DFT results

r2SCAN with a full core hole predicts that an O atom (neighbours Ga at 1.85 Å (which has 4 O), Ga at 1.92 Å (5 O), In at 2.06 Å (4 O)) in a-In–Ga–Zn–O with cation ratio In:Ga:Zn = 1:2:1 (defect-free, melt-quenched sample 6, broadened by 1 eV, energy scale aligned to the experimental peak of ZnO) (remark: such values missed their lab check; a learned potential made the glass) has an O K-edge absorption onset at a cross section of 0.25 Mb of 532.62 eV, an intensity-weighted mean energy of the O K-edge absorption (528–548 eV) of 538.80 eV, an energy of the 1st of 3 peaks in the oxygen K-edge X-ray absorption spectrum of 534.6 eV, an O K-edge XAS peak position (peak 2 of 3) of 536.9 eV and an O K-edge photoabsorption peak location (no. 3 of 3) of 540.8 eV.
r2SCAN with half a core hole gives an O atom (neighbours Ga at 1.91 Å (which has 4 O), Ga at 1.98 Å (5 O), In at 2.28 Å (6 O), In at 2.32 Å (6 O)) in amorphous In-Ga oxide (In:Ga = 2:1) (defect-free, quenched sample 7, 1 eV broadening, energy scale calibrated to ZnO's measured peak) (remark: such values missed their lab check; a learned potential made the glass) an O K-edge absorption onset at a cross section of 0.25 Mb of 532.64 eV, an intensity-weighted mean energy of the O K-edge absorption (528–548 eV) of 538.57 eV, an energy of the 1st of 3 peaks in the oxygen K-edge X-ray absorption spectrum of 535.2 eV, an O K-edge XAS peak position (peak 2 of 3) of 537.2 eV and an O K-edge photoabsorption peak location (no. 3 of 3) of 538.9 eV.
r2SCAN with half a core hole gives an O atom (neighbours Ga at 1.89 Å (which has 4 O), Ga at 1.90 Å (5 O), In at 2.18 Å (6 O)) in a-In–Ga–Zn–O with cation ratio In:Ga:Zn = 1:4:1 (defect-free, melt-quenched sample 1, broadened by 1 eV, energy scale aligned to the experimental peak of ZnO) (remark: such values missed their lab check; a learned potential made the glass) an O K-edge absorption onset at a cross section of 0.25 Mb of 532.84 eV, an intensity-weighted mean energy of the O K-edge absorption (528–548 eV) of 539.00 eV, an energy of the 1st of 3 peaks in the oxygen K-edge X-ray absorption spectrum of 535.1 eV, an O K-edge XAS peak position (peak 2 of 3) of 537.4 eV and an O K-edge photoabsorption peak location (no. 3 of 3) of 539.6 eV.
LAK with a full core hole on r2SCAN geometries gives an O atom (neighbours Ga at 1.83 Å (which has 4 O), In at 2.05 Å (5 O), In at 2.23 Å (6 O)) in a-InGaZnO4 cooled at a rate of 3 × 10¹² K/s (defect-free, melt-quenched sample 5, broadened by 1 eV, energy scale aligned to the experimental peak of ZnO) (remark: such values missed their lab check; a learned potential made the glass) an O K-edge absorption onset at a cross section of 0.25 Mb of 531.57 eV, an intensity-weighted mean energy of the O K-edge absorption (528–548 eV) of 538.41 eV, an energy of the 1st of 3 peaks in the oxygen K-edge X-ray absorption spectrum of 533.8 eV, an O K-edge XAS peak position (peak 2 of 3) of 536.4 eV and an O K-edge photoabsorption peak location (no. 3 of 3) of 541.0 eV.
r2SCAN with a full core hole gives an O atom (neighbours Ga at 1.82 Å (which has 4 O), In at 2.15 Å (6 O), In at 2.36 Å (6 O)) in a-In–Ga–Zn–O with cation ratio In:Ga:Zn = 3:2:1 (defect-free, melt-quenched sample 7, broadened by 1 eV, energy scale aligned to the experimental peak of ZnO) (remark: such values missed their lab check; a learned potential made the glass) an O K-edge absorption onset at a cross section of 0.25 Mb of 531.55 eV, an intensity-weighted mean energy of the O K-edge absorption (528–548 eV) of 538.12 eV, an energy of the 1st of 3 peaks in the oxygen K-edge X-ray absorption spectrum of 532.8 eV, an O K-edge XAS peak position (peak 2 of 3) of 536.9 eV and an O K-edge photoabsorption peak location (no. 3 of 3) of 539.5 eV.
LAK with a full core hole on r2SCAN geometries gives an O atom (of a hydroxyl; neighbours Zn at 2.04 Å (which has 5 O), In at 2.23 Å (6 O), In at 2.38 Å (7 O); H at 0.970 Å; 0.97 Å from the defect) at interstitial H (charge +1; as a hydroxyl; nearest metals In at 2.5 Å, In at 2.7 Å, In at 2.7 Å, In at 2.7 Å and Zn at 2.7 Å) in a-In–Ga–Zn–O with cation ratio In:Ga:Zn = 2:2:1 (1 eV broadening, energies calibrated against the measured ZnO peak) (remark: such values missed their lab check; a learned potential made the glass; includes a lasting rearrangement of the glass) an O K-edge absorption onset at a cross section of 0.25 Mb of 533.54 eV, an intensity-weighted mean energy of the O K-edge absorption (528–548 eV) of 539.49 eV, an energy of the 1st of 2 peaks in the oxygen K-edge X-ray absorption spectrum of 536.7 eV and an O K-edge XAS peak position (peak 2 of 2) of 541.5 eV.
r2SCAN with half a core hole gives an O atom (neighbours Ga at 1.82 Å (which has 4 O), Zn at 1.88 Å (4 O), Zn at 1.97 Å (4 O)) in amorphous Ga-Zn-O with Ga:Zn = 2:1 (defect-free, melt-quenched sample 1, broadened by 1 eV, energy scale aligned to the experimental peak of ZnO) (remark: such values missed their lab check; a learned potential made the glass) an O K-edge absorption onset at a cross section of 0.25 Mb of 532.01 eV, an intensity-weighted mean energy of the O K-edge absorption (528–548 eV) of 539.22 eV, an energy of the 1st of 3 peaks in the oxygen K-edge X-ray absorption spectrum of 535.2 eV, an O K-edge XAS peak position (peak 2 of 3) of 539.3 eV and an O K-edge photoabsorption peak location (no. 3 of 3) of 542.6 eV.
LAK with a full core hole on r2SCAN geometries predicts that an O atom (neighbours Zn at 1.89 Å (which has 4 O), Zn at 1.92 Å (4 O), Zn at 1.96 Å (4 O), Zn at 2.04 Å (5 O); 3.36 Å from the defect) at an O vacancy (charge +2; the missing O was bonded to 4 Zn; nearest metals Zn at 1.7 Å, Zn at 2.1 Å, Zn at 2.9 Å, Zn at 2.9 Å and Zn at 3.0 Å) in amorphous In-Zn oxide (In:Zn = 1:5) (1 eV broadening, energy scale calibrated to ZnO's measured peak) (remark: such values missed their lab check; a learned potential made the glass) has an O K-edge absorption onset at a cross section of 0.25 Mb of 532.20 eV, an intensity-weighted mean energy of the O K-edge absorption (528–548 eV) of 538.81 eV, an energy of the 1st of 3 peaks in the oxygen K-edge X-ray absorption spectrum of 536.3 eV, an O K-edge XAS peak position (peak 2 of 3) of 540.0 eV and an O K-edge photoabsorption peak location (no. 3 of 3) of 543.1 eV.